We ran MACE-MPA-0 (machine-learned potential) on cubic Ba₂CaFeO₆ [Fm-3m, no. 225] and found that its bulk modulus B is 94 GPa.